{"compound": "*CH₃CHCH → *CH₃CCH + *H on the Co/Si-terminated CoSi(100) facet", "method": "optB88-vdW//rev-vdW-DF2", "remark": "not checked against measurements", "energy change of the surface reaction, each species adsorbed on its own [eV]": 0.81}
{"compound": "polar orthorhombic (Pca21) HfO₂ with Al on 12.5% of the cation sites and Nb on 12.5% of the cation sites", "system": "fully relaxed, one Hf₂₄Al₄Nb₄O₆₄ SQS, uniform shift-across (SA) switching path through Pbcm, O passing through the cation planes", "method": "HSE06 on r²SCAN+rVV10 geometries", "calculated band gap (at the transition state) [eV]": 4.4}
{"compound": "TiN(001)/monoclinic HfO₂(010)/TiN(001) capacitor", "system": "O atom (bonded to 2 Hf at 1.97 to 2.01 Å with an angle of 140°; 4.3 Å into the monoclinic HfO2(010) from the electrode's outer plane) in a stack", "method": "PBEsol ΔSCF on r²SCAN geometries", "remark": "atoms' shifts narrowly missed their lab check; one small model of the interface; the stack has a lower, rebuilt form; the shift's zero is unsure by a few tenths of an eV", "O 1s BE shift (reference: mean peak position in monoclinic HfO₂(010), 3–5.5 Å from the metal) [eV]": -0.43, "ΔE_init(O 1s) relative to the mean binding energy 3–5.5 Å from the metal in monoclinic HfO₂(010) [eV]": -0.30, "final-state contribution to the O 1s core-level shift relative to the mean line 3 to 5.5 Å from the metal in monoclinic HfO₂(010) [eV]": -0.13}
{"compound": "HCO adspecies on the Al termination of Al₃Ta(110)", "method": "rev-vdW-DF2", "remark": "this method missed its lab check", "E_f [CH₄(g)/H₂O(g)/H₂(g) reference] [eV]": 1.51}
{"compound": "aqueous [LaF3(H2O)5]", "system": "distorted dodecahedral, singlet", "method": "ωB97M-V/SMD//B3LYP-D4 with no outer waters", "lowest La–F WBI": 0.34, "largest Wiberg index of any bond between lanthanum and fluorine": 0.52, "minimum La–water Wiberg bond order": 0.14, "highest Wiberg bond index (WBI) between La and a coordinated water molecule": 0.23}
{"compound": "aqueous reaction between the OH⁻ anion and SiCl(OH)₂-Cl that breaks the Si–Cl bond", "system": "3 extra explicit H2O, [etchant] = 1 M, direct route, no adduct", "method": "DLPNO-CCSD(T)/CBS//B3LYP-D4 plus ωB97M-V/SMD solvation", "remark": "this method missed its lab check", "relative Gibbs energy of the pre-reactive complex (25 °C, separated reactants as zero) [kJ mol⁻¹]": -42.1, "Gibbs energy of activation Δ‡G with respect to the separate reactants (Si-O forms as Si-Cl breaks, transfer of 3 H, T = 25 °C) [kJ mol⁻¹]": 9.4, "product-complex free energy at 25 °C, referenced to the free reactants [kJ mol⁻¹]": -130.4}
{"compound": "SiFCH₃(a) → SiCH₃(a) + F(a) on the Si-terminated (112) face of the tetragonal polymorph of MoSi₂", "method": "RPBE//rev-vdW-DF2", "remark": "not checked against measurements; the surface itself rearranges", "energy change of the surface reaction, each species adsorbed on its own [eV]": -0.38}
{"compound": "WC (tungsten carbide)", "space_group": "P6̄m2, hexagonal", "system": "silver diffusion via vacancies, substitutional on the W site, paired with V_W", "method": "PBEsol on r²SCAN geometries", "remark": "not checked against measurements; activation energies built on it missed their lab check", "migration barrier within the (001) plane [eV]": 3.96, "upper bound on the barrier to 3D long-range migration, Em [eV]": 4.52, "peak energy of the highest impurity–vacancy exchange step, measured from the most strongly bound impurity–vacancy pair [eV]": 2.71}
{"compound": "gaseous [AlMe2Cl]2", "system": "name: chlorodimethylaluminium dimer", "method": "ωB97M-V//ωB97X-D3(BJ)", "C 2p AO contribution to the ionized MO (vertical ionization) [%]": 70, "Cl 3p AO contribution to the ionized MO (vertical ionization) [%]": 14, "C 2s AO contribution to the ionized MO (vertical ionization) [%]": 5, "H 1s AO contribution to the ionized MO (vertical ionization) [%]": 5, "rms radius of the orbital vacated by ionization without geometry relaxation [angstrom]": 2.9}
{"compound": "inward diffusion of F at the Al-terminated θ-CuAl2(001) surface", "system": "1.4 F atoms/nm², from its most stable site up to 2.15 Å deep to that 2.15 to 4.3 Å deep", "method": "rev-vdW-DF2", "remark": "not checked against measurements; a lower minimum on the outer side makes the barrier from there higher", "frequency prefactor evaluated at 300 °C [s⁻¹]": 6.7e+12}
{"compound": "Al(acetylacetonato)(CH₃)₂ on a (101̄5)-oriented Ru substrate", "system": "acac: acetylacetonate", "method": "rev-vdW-DF2", "remark": "this method missed its lab check on binding energies; some starts fell apart, so it may be short-lived", "ΔG of adsorption at 200 °C and a pressure of 10 Pa, harmonic adsorbate model [eV]": -1.36, "ΔG of adsorption at 300 °C and a pressure of 10 Pa, harmonic adsorbate model [eV]": -1.03, "ΔG of adsorption at 400 °C and a pressure of 10 Pa, harmonic adsorbate model [eV]": -0.70}
{"compound": "Ta (tantalum metal)", "space_group": "Im3̄m, cubic", "system": "under uniaxial compression along [110], all other stress components relaxed", "method": "r2SCAN", "minimum phonon frequency over q-points commensurate with a small supercell at a compressive strain of 10% (excluding acoustic modes at Γ, imaginary given as negative) [THz]": 0.90}
{"compound": "the gas-phase dissociative electron attachment e⁻ + AlH2(SiMe3) → AlH2 + SiMe3⁻", "method": "B2GP-PLYP-D3(BJ)//ωB97X-D3(BJ)", "remark": "not checked against measurements", "thermodynamic energy threshold E_thr at 0 K [eV]": 2.11}
{"compound": "the gas-phase protolysis WF6 + HCOOH → W(HCOO)F5 + HF", "method": "transition-state theory with Eckart tunneling on r²SCAN-D4//ωB97X-D3(BJ) (ωB97X-V for some structures)", "remark": "the same calculation in ωB97M-V missed its lab check on rates", "log₁₀ of the second-order rate constant (cm³ molecule⁻¹ s⁻¹) in the infinite-pressure limit at 100 °C": -22.1, "log₁₀ of the second-order rate constant (cm³ molecule⁻¹ s⁻¹) in the infinite-pressure limit at 200 °C": -20.4, "log₁₀ of the second-order rate constant (cm³ molecule⁻¹ s⁻¹) in the infinite-pressure limit at 300 °C": -19.3, "log₁₀ of the second-order rate constant (cm³ molecule⁻¹ s⁻¹) in the infinite-pressure limit at 400 °C": -18.4}
{"compound": "AlN(0001) with θ(NH₂) = 0.75 and θ(NH₃) = 0.25 per top-layer Al atom", "system": "reaction N-H* + MoOF4 → N-MoF4(OH)*, cell footprint 1.00 nm²", "method": "optB88-vdW//r²SCAN+rVV10", "remark": "r2SCAN+rVV10 missed its lab check on barriers; a lower path may exist; includes a surface proton's move; other bonds change too; the polar slab has an unscreened field", "activation barrier from the adsorbed state [eV]": 0.79}
{"compound": "gaseous AlCl(AsH3)", "system": "name: (arsine)chloroaluminium", "method": "binary-encounter-Bethe (BEB) theory on Hartree-Fock orbitals with an ωB97M-V threshold", "remark": "not checked against measurements", "total electron-impact ionization cross section at 10 eV [Å²]": 0.493, "total electron-impact ionization cross section at 12 eV [Å²]": 1.29, "total electron-impact ionization cross section at 15 eV [Å²]": 3.17, "total electron-impact ionization cross section at 20 eV [Å²]": 6.41, "total electron-impact ionization cross section at 30 eV [Å²]": 9.96, "total electron-impact ionization cross section at 50 eV [Å²]": 12.0}